DFT results

* P-for-Si substitution at a Si dangling bond whose Si is back-bonded to two C and one N, near the nitrided SiO$_{2}$/4H-SiC(11-20) interface, 0.7 Å from interface 1, 4H-SiC side: TASK (remark: one site in one model; one charge is only metastable; the same calculation in HSE06 missed its lab check) E$_{t}$ − E$_{v}$ (+2/+1), 4H-SiC -0.55 eV, E$_{t}$ − E$_{v}$ (0/-1), 4H-SiC 3.89 eV, E$_{t}$ − E$_{v}$ (0/-2), 4H-SiC 3.61 eV, E$_{t}$ − E$_{v}$ (-1/-2), 4H-SiC 3.33 eV
* AlN with dual cation substitution by Ga (8.33%) and Lu (8.33%) in the layered-hexagonal (h-BN-type) phase, layers held planar, no applied stress, one SQS realization with cell contents Al$_{40}$Ga$_{4}$Lu$_{4}$N$_{48}$: HSE06 on r²SCAN+rVV10 geometries (remark: not checked against measurements) ΔE vs. wurtzite (B4) 234.1 meV per formula unit
* prereaction complex for the ligand exchange BCl(CH$_{3}$)$_{2}$(g) + Al(CH$_{3}$)$_{3}$(g) → B(CH$_{3}$)$_{3}$(g) + Al(CH$_{3}$)$_{2}$Cl(g), spin-zero state: ωB97X-D3(BJ) aluminum–chlorine distance for the bond that the reaction forms 2.60 Å, Mayer bond index of the Al-Cl bond that the reaction creates 0.28
* Sc,W co-doped antipolar orthorhombic Pbca Hf$_{0.5}$Zr$_{0.5}$O$_{2}$ with 6.25% Sc and 3.12% W on the cation sites, no applied stress, one SQS realization with cell contents Zr$_{15}$Hf$_{14}$Sc$_{2}$WO$_{64}$: r²SCAN+rVV10 Bader charge of Sc (average) 2.14 e, Bader charge of Hf (average) 2.73 e, Bader charge of Zr (average) 2.69 e, Bader charge of W (average) 3.14 e, Bader charge of O (average) -1.34 e
* hydroxylated m-HfO$_{2}$(-111) (2.3 terminal OH and 2.3 μ-OH per nm²), band of the Hf-O stretch of OH bonded to Hf and Ru (one mode per cell) at the reacting site after the step O-H* + Ru(EtCp)(dmpd) → O-Ru(EtCp)* + Hdmpd (dmpd = 2,4-dimethylpentadienyl), 1.3 nm² surface cell: rev-vdW-DF2 (remark: such values missed their lab check in r2SCAN+rVV10; the product may have lower forms) harmonic vibrational frequency 506 cm^-1
* interstitial H in amorphous In-Ga-Zn oxide (In:Ga:Zn = 5:1:3), 168-atom sample no. 5: HSE06 + transition-state theory with r²SCAN prefactors (remark: a learned potential made the glass; the activation energy is too high, to judge by measurements) log10 of the pre-exponential factor of the diffusion coefficient in cm²/s, q = +1, from 100 to 400 °C 0.0
* a-InGaZnO$_{4}$, O atom (bonded to 1 In and 2 Ga; 3.99 Å from the defect) at interstitial H (charge -1; as a hydroxyl; nearest metals Ga at 2.6 Å, Ga at 2.7 Å, In at 2.9 Å, Ga at 3.0 Å and Ga at 3.4 Å): LAK on r²SCAN geometries (remark: such values missed their lab check; a learned potential made the glass; metals trap two of the electrons, and in HSE06 such forms are almost never as stable as charge +1; includes a lasting rearrangement of the glass) ¹⁷O QCC (C_Q) 4.76 MHz
* theta-Al2O3 (C2/m), Si on Al's site next to Si on Al's site, charge -2, Cs symmetry, local vibrational mode: the only one, mainly a stretch of O-Si: r2SCAN (remark: may lie within the host's longitudinal optical band) normalized kinetic energy distribution (KED) weight in the mode for a neighboring O atom 1.63 Å away from the defect's Si 0.52, fraction of the mode's kinetic energy on the defect Si atom that is closer to its nearest O 0.16
* aniline adsorbed on GaN(0001), with three F for every four top Ga atoms, molecularly adsorbed at 0.95 per nm²: RPBE-D3//r²SCAN+rVV10 (remark: not checked against measurements; the slab has an unscreened polarization field; a bond of the surface opens) electronic adsorption energy ΔE$_{ads}$, exothermic negative -2.85 eV
* hexagonal MoTe$_{2}$, Ir-on-Mo substitution ($\mathrm{Ir_{Mo}}$): r²SCAN+rVV10 with HSE06 band edges (remark: a further charge may be stable) maximum stable charge state 1 e, lowest stable charge state q -1 e
* amorphous GaZnO_x (Ga/Zn = 1/1), O atom (bonded to 1 Ga and 2 Zn; 2.99 Å from the defect) at interstitial H (charge -1; as a hydroxyl; nearest metals Ga at 2.3 Å, Zn at 2.4 Å, Zn at 2.6 Å, Zn at 2.7 Å and Zn at 2.9 Å): HSE06 on r²SCAN geometries (remark: such values missed their lab check; a learned potential made the glass; metals trap two of the electrons; the sign means little, as η is near 1) ¹⁷O QCC (C_Q) -4.35 MHz
* ferroelectric Pca2_1 Hf$_{0.5}$Zr$_{0.5}$O$_{2}$(111) film sandwiched between Ru(0001) electrodes under short-circuit conditions, 6 cation planes thick, ordered alloy, hcp Ru strained to fit the film, abrupt single-domain model, polarization counted from cubic fluorite, polarized from bottom to top, with one added O atom just above cation plane 4 from the bottom (by its place in the cubic fluorite), one per 45 Å², neutral cell: RPBE on r²SCAN+rVV10 geometries (remark: not checked against measurements; the added atom left the layer that it was put in) raw formation energy of an added O atom with respect to O$_{2}$ at 0 K -2.68 eV